| Crystal | Symmetry | Case | Functional | Remark | Result |
|---|---|---|---|---|---|
| amorphous InGaZnO_x (In/Ga/Zn molar ratio 4/1/1) | - | In atom (neighbours O at 2.04, 2.09, 2.15 and 2.16 Å; H at 1.86 Å; nearest metal Ga at 3.15 Å; 1.86 Å from the defect) at interstitial H (charge -1; as H on metal; nearest metals In at 1.9 Å, In at 2.0 Å, In at 2.7 Å, In at 2.9 Å and In at 3.5 Å) | LAK on r2SCAN geometries | such values missed their lab check, which had only other elements; a learned potential made the glass; usually not the lowest form at this charge | ¹¹⁵In nuclear quadrupole coupling constant (C_Q) 242 MHz; asymmetry η<sub>Q</sub> of the quadrupole coupling tensor 0.10 |
| bare θ-TaN(0001), Ta termination | - | ordered monolayer of the carboxylic acid C11H5F17O2 (R-COOH → RCOO* + ½ H2, R = 1H,1H,2H,2H-perfluorodecyl), 3.84 molecules per nm², 2 per cell | r2SCAN+rVV10 on rev-vdW-DF2 geometries | not checked against measurements | bare-substrate work function 5.24 eV |
| reaction SiH3N(CH3)2* → N(CH3)2* + SiH3* on Ni/Si-terminated NiSi(111) precovered with 3.5 N(CH3)2 per nm² | - | 1.16 nm² cell | optB88-vdW//rev-vdW-DF2 | the same calculation in rev-vdW-DF2 missed its lab check on clean surfaces' barriers; an adsorbed state may be short-lived; the barrier may be far too high, as the path may not begin at the reactant's lowest pose; the layer rearranges into a higher form than its reference, and a lower one may exist; getting through the layer probably has a higher barrier | activation energy (E<sub>a</sub>) relative to the adsorbed reactant state 1.00 eV |
| α-cristobalite SiO<sub>2</sub>(101) with a single-silanol surface concentration of 4.9 × 10¹⁴ cm⁻² | - | reaction O-H* + SiMe3(NHSiMe3) + MeNH2 → O-SiMe3* + SiMe3(NH2) + MeNH2 (first ligand exchange), 1.63 nm² cell | rev-vdW-DF2//r2SCAN+rVV10 | r2SCAN+rVV10 missed its lab check on barriers; a higher saddle may lie on the way; a lower path may exist; the saddle covers only a later part of the step | forward barrier from the adsorbed state 0.86 eV; E<sub>TS</sub> relative to the separated reactants -0.86 eV; overall barrier E<sub>b</sub> (biggest climb from any state to a downstream state, up to and including desorption) 1.05 eV |
| amorphous Al<sub>2</sub>O<sub>3</sub> on the (001) surface of bixbyite In<sub>2</sub>O<sub>3</sub> | - | Al atom (bonded to 4 O at 1.71 to 1.81 Å; 2.5 Å from the defect's centre; 0.7 Å into the amorphous Al2O3 from the interface) at an O vacancy (charge +2; 1.9 Å into the amorphous Al2O3 from the interface) in a stack | r2SCAN ΔSCF on HSE06 geometries | atoms' shifts narrowly missed their lab check; one small model of the interface; includes a wider rearrangement of the stack; the frozen core made Al's shifts 12% off in test molecules | Al 2p core-electron binding energy shift (ΔCEBE), zeroed at the interior average of the amorphous Al<sub>2</sub>O<sub>3</sub> film without the defect -0.48 eV |
| adsorbed H atom on IrSi(011) (setting b < a < c) with Si termination and a precoverage of 2.5 CH<sub>2</sub>CHCH<sub>2</sub> per nm² | - | 1.57 nm² cell | optB88-vdW//rev-vdW-DF2 | the same calculation in rev-vdW-DF2 missed its lab check on clean surfaces | formation energy relative to H<sub>2</sub>(g) -0.55 eV; ΔΔE_ads vs. clean surface (positive = weaker binding) -0.26 eV |
| ferroelectric orthorhombic HfO<sub>2</sub> | - | tantalum–scandium complex (TaHf–ScHf), charge +1, spin 1/2, about C1 symmetry, nucleus: Hf with 7 O at 2.01 to 2.24 Å, 2.24 Å from the atom with the most spin | PBEsol on HSE06 geometries | the electron may be partly the host's own; the isotropic part lacks core polarization | isotropic hyperfine coupling constant of ¹⁷⁷Hf -11.7 MHz; ¹⁷⁷Hf anisotropic hyperfine parameter b (A∥ = a + 2b) -0.35 MHz |
| W-site Sb in amorphous WSi<sub>2</sub> | - | mean over sites | DFT (r2SCAN) | a learned potential made the glass | atoms-in-molecules (AIM) charge on Sb 0.02 e; V<sub>B</sub>(Sb) 19.8 Å³; magnetic moment of Sb 0 Bohr magnetons; d<sub>min</sub>(Sb–X), X = any neighbouring atom 2.61 angstrom |
| amorphous ternary oxide containing gallium and zinc in a mole ratio of 1 to 2 | - | O atom (bonded to 1 Ga and 3 Zn; 3.29 Å from the defect) at interstitial H (charge +1; as a hydroxyl; nearest metals Zn at 2.5 Å, Zn at 2.5 Å, Zn at 2.5 Å, Zn at 2.8 Å and Zn at 2.8 Å) | DFT (r2SCAN) | such values missed their lab check; a learned potential made the glass; the sign means little, as η is near 1 | C_Q(¹⁷O) -3.51 MHz; asymmetry η<sub>Q</sub> of the quadrupole coupling tensor 0.90 |
| non-crystalline CaMgSi<sub>2</sub>O<sub>6</sub> | - | reaction Ca-O + H2 → Ca-H + H-O of one molecule with one Ca-O bond, at one 2.31 Å bond picked for a low transition state, with the attacked Ca bonded to 6 O, and the leaving O to 1 Si and 2 Ca at angles of 108° and 132° to the bond | r2SCAN+rVV10 | a learned potential made the glass; the attacked bond doesn't fully break | calculated supercell bandgap at the Γ point in the transition state 3.71 eV; calculated product-state energy gap of the cell at the Gamma point 3.68 eV |
| rutile TiO<sub>2</sub> with 2 Ti replaced by Ga and 1 oxygen vacancy in a supercell of 8 formula units | - | lowest arrangement found, (110) film clamped to the lattice of RuO2, space group P1 | DFT-PBEsol | not checked against measurements; for one orientation of the dopants; the film keeps a shear from its dopants' order | in-plane film strain due to the basal lattice mismatch (positive if tensile) -2.78 %; in-plane epitaxial strain applied through c (positive for tension) 4.24 % |
| Ir atom dissolved interstitially in amorphous Ta<sub>2</sub>O<sub>5</sub> | - | charge +3, mean over cells' lowest sites | DFT (r2SCAN) | this method missed its lab check; a learned potential made the glass | d<sub>min</sub>(Ir–X), X = any neighbouring atom 2.00 angstrom |
| O<sub>2</sub> as a molecular interstitial in a low-density model of amorphous InGaZnO<sub>4</sub> at 4.75 g/cm³ | - | at a site beside a void where it rests at charge 0 as a triplet O2 molecule, with O bonded to Zn at 2.42 Å, and O bonded to no metal | DFT (r2SCAN) | a learned potential made the glass; not checked against measurements, and a related check on crystals missed; one site in one model; in a larger cell the conduction band may take its electrons | (-/0) level's depth below the conduction band minimum 0.22 eV; (2-/-) level's depth below the conduction band minimum 0.22 eV |
| zincite (ZnO) | - | vanadium on the zinc site, net spin 0 μB at charge +3 and 1 μB at charge +2 | DD-r2SCAN | from an extrapolated curve; such barriers missed their lab check, and real ones can be far lower | classical barrier to electron trapping by the defect in charge state +3, from configuration-coordinate curves 0.29 eV |
| ordered Hf<sub>0.5</sub>Zr<sub>0.5</sub>O<sub>2</sub> | #7 | yttrium–tungsten complex (YZr–WHf), an ordered alloy, in its lowest form at each charge | DFT (r2SCAN) | not checked against measurements | (-/0) level relative to the valence band maximum 3.02 eV; pressure coefficient of the (0/-1) charge transition level with respect to the valence band edge 11 meV/GPa; d(E<sub>C</sub> − E<sub>T</sub>)/dp, 0/-1 level 2 meV/GPa |
| gas-phase oxidative addition Rh(C<sub>2</sub>H<sub>4</sub>)<sub>2</sub>(acac) + SiH<sub>2</sub>Cl<sub>2</sub> -> RhH(SiHCl<sub>2</sub>)(C<sub>2</sub>H<sub>4</sub>)<sub>2</sub>(acac) (acac = acetylacetonate) | - | acac: acetylacetonate | ωB97X-D3(BJ) | - | entropy of activation at 298 K and 1 bar (singlet pathway, from separated reactants) -178.5 J/(mol K); zero-point energy correction to the activation enthalpy from separated reactants (singlet pathway) 4.9 kJ/mol |
| the reaction (CH3)2NNH2* → CH3N(CH2)NH2* + H* on Ru(0001) precovered with 1.3 hfac per nm² | - | 1.59 nm² cell, hfac: hexafluoroacetylacetonate | RPBE//rev-vdW-DF2 | any barrier to entering the layer is left out | E<sub>TS</sub> − E(gas-phase reactant) -0.25 eV |
| amorphous InGaZnO_x (In/Ga/Zn molar ratio 2/1/3) | - | Zn atom (bonded to 6 O; 2.87 Å from the defect) at interstitial H (charge +1; as a hydroxyl; nearest metals Ga at 2.5 Å, In at 2.5 Å, Ga at 2.8 Å, Zn at 2.9 Å and In at 2.9 Å) | DFT (r2SCAN) | such values missed their lab check; a learned potential made the glass | QCC C_Q for Zn-67 -12.6 MHz; asymmetry η<sub>Q</sub> of the quadrupole coupling tensor 0.36 |
| gaseous InCl(OtBu) | - | name: (tert-butoxo)chloroindium | binary-encounter-Bethe (BEB) theory on G0W0 levels//ωB97X-D3(BJ) | not checked against measurements | total electron impact ionisation cross-section at 10 eV 0.143 Å²; total electron impact ionisation cross-section at 12 eV 0.825 Å²; total electron impact ionisation cross-section at 15 eV 3.11 Å²; total electron impact ionisation cross-section at 20 eV 7.80 Å²; total electron impact ionisation cross-section at 30 eV 14.4 Å²; total electron impact ionisation cross-section at 50 eV 19.9 Å² |
| amorphous ternary oxide containing indium and zinc in a mole ratio of 1 to 3 | - | O atom (neighbours Zn at 1.91 Å (which has 4 O), Zn at 1.93 Å (4 O), Zn at 1.93 Å (4 O), Zn at 2.46 Å (5 O); 3.02 Å from the defect) at interstitial H (charge -1; as H on metal; nearest metals Zn at 1.6 Å, Zn at 1.7 Å, Zn at 2.8 Å, Zn at 3.1 Å and Zn at 3.2 Å) | HSE06 ΔSCF on r2SCAN geometries | not checked against measurements; a learned potential made the glass; usually not the lowest form at this charge; includes a lasting rearrangement of the glass; without the cell's charged background, about 0.2 eV higher per unit of positive charge | core-electron binding energy shift ΔCEBE of O 1s from the O mean in the defect-free film -0.29 eV |
| 4H-SiC | - | silicon–silicon complex (SiC–SiC), 4H polytype, charge +2, Cs symmetry, atom: the defect's Si, with 5 Si as neighbours | DFT (r2SCAN) | - | largest eigenvalue of the on-site force-constant matrix (all other atoms held fixed) 26.9 eV/Å²; middle eigenvalue of the on-site force-constant matrix with all other atoms held fixed 25.8 eV/Å²; on-site force constant along the softest direction (all other atoms fixed) 11.0 eV/Å² |
| Pd<sub>2</sub>Si | #189 | niobium diffusion via vacancies, on Pd's site, paired with a vacancy of Pd | RPBE on r2SCAN geometries | not checked against measurements | vacancy–solute binding energy, positive for attraction 0.09 eV |
| amorphous In-Ga oxide (In:Ga = 1:2) | - | Ga atom (bonded to 4 O; to 5 O without the defect; 2.22 Å from the defect) at an O vacancy (charge +2; the missing O was bonded to 2 In and 1 Ga; nearest metals Ga at 2.2 Å, In at 2.5 Å, Ga at 2.5 Å, In at 2.9 Å and In at 3.5 Å) | DFT (r2SCAN) | such values missed their lab check; a learned potential made the glass | C_Q(⁷¹Ga) 20.4 MHz; asymmetry η<sub>Q</sub> of the quadrupole coupling tensor 0.80 |
| P diffusion along the Rh(111)/Ti-terminated TiN(111) coincidence interface | - | matched at 16:13 surface cells, rotated by 13.9°, TiN strained by -0.4% and -0.4% | DFT-PBEsol | the same calculation in r2SCAN missed its lab check; an idealized interface | energy penalty for substitutional occupancy by P relative to its most stable state there 0.00 eV; excess energy of interstitial or interstitialcy P over the most favorable P state there 1.46 eV |
| α-AlF<sub>3</sub> (01-12) surface with one additional AlF<sub>3</sub> unit on it | - | reaction Al* + 3 F* + 2 Htfac(g) → AlF(tfac)2(g) + 2 HF(g) (tfac = trifluoroacetylacetonate) at the added Al atom (originally bonded to 5 F), 1.92 nm² cell | RPBE//r2SCAN+rVV10 | r2SCAN+rVV10 missed its lab check on which materials etch | overall energy of reaction per atom etched 1.36 eV |
| SiH<sub>2</sub>I<sub>2</sub> + PH<sub>3</sub> → PH<sub>2</sub>SiH<sub>2</sub>I + HI (gas-phase protonolysis) | - | - | transition-state theory with Eckart tunneling on PW6B95-D3(BJ)//ωB97X-D3(BJ) | the same calculation in ωB97M-V missed its lab check on rates | log10 of the high-pressure-limit rate constant (cm³ molecule⁻¹ s⁻¹) at 100 °C -27.4; log10 of the high-pressure-limit rate constant (cm³ molecule⁻¹ s⁻¹) at 200 °C -24.4; log10 of the high-pressure-limit rate constant (cm³ molecule⁻¹ s⁻¹) at 300 °C -22.4; log10 of the high-pressure-limit rate constant (cm³ molecule⁻¹ s⁻¹) at 400 °C -21.0 |
| non-crystalline Y<sub>2</sub>O<sub>3</sub> | - | one N2 molecule, at one cell's lowest site, centred 1.99 Å from the nearest atom of the undisturbed glass, closest contact N to Y 2.56 Å, at rest | r2SCAN+rVV10 | a learned potential made the glass; bonds of the glass change | net AIM charge on the molecule -0.17 e; molecular bond distance d<sub>mol</sub> 1.118 angstrom; maximum atomic displacement of the glass 1.22 angstrom; glass strain energy 0.26 eV; locked-in strain energy following removal of the guest species 0.19 eV |
| amorphous SiO_x network with stoichiometry x = 1.5 (represented by Si<sub>44</sub>O<sub>66</sub>) | - | reaction Si-Si + HCl → Si-Cl + H-Si of one molecule with one Si-Si bond, at one 2.31 Å bond picked as typical, with the attacked Si bonded to 1 O and 3 Si, and the leaving Si to 3 O and 1 Si at angles of 105°, 111° and 116° to the bond | PBE0-D3(BJ) on r2SCAN+rVV10 geometries | the same calculation in r2SCAN+rVV10 missed its lab check on reaction energies; the glass is a bond-switching model | reaction energy relative to the gas-phase molecule and the pristine glass (negative = exothermic) 0.29 eV |
| IrO(acac)/Ir(100) | - | acac: acetylacetonate | rev-vdW-DF2 | - | net atoms-in-molecules (AIM) charge of the adsorbate -1.01 e; work function change upon adsorption at one adsorbate per 1.19 nm² -0.82 eV; highest harmonic vibrational frequency of the adsorbate 3064 cm-1 |
| Ge/Si(001)-2×1 with its top layer made of Ge and nothing else adsorbed | - | reaction BCl* → B* + Cl* (decomposition of an adsorbed fragment; the group's Cl moves to a surface Ge atom that is two bonds from its site) bridging the two atoms of one dimer (Ge and Ge), 2.36 nm² cell | r2SCAN+rVV10 | a state with two lone dangling bonds may have a lower, spin-polarized form; the reference surface isn't in its lowest form | Cl–Ge interatomic distance for the new bond in the product structure 2.21 angstrom |
| rearranged bare C54-TiSi<sub>2</sub>(001) carrying 15.3 adsorbed N per nm² | - | 1.57 nm² cell | r2SCAN+rVV10 | a rebuilt layer, which a real surface needn't reach; from a provisional projection | average ICOHP of intact back bonds to Si and Ti before modification, for surface Ti that bonds to 1 added N -1.57 eV; mean ICOHP of the unbroken Ti–Si and Ti–Ti backbonds after surface modification (surface Ti bound to 1 of the added N atoms) -1.49 eV |
| amorphous InGaZnO_x (In/Ga/Zn molar ratio 1/1/2) | - | Zn atom (bonded to 4 O at 1.90 to 2.05 Å) (the lower in coupling of 2 such), defect-free, quenched sample 7 | DFT (r2SCAN) | such values missed their lab check; a learned potential made the glass | QCC C_Q for Zn-67 -21.7 MHz; asymmetry η<sub>Q</sub> of the quadrupole coupling tensor 0.54 |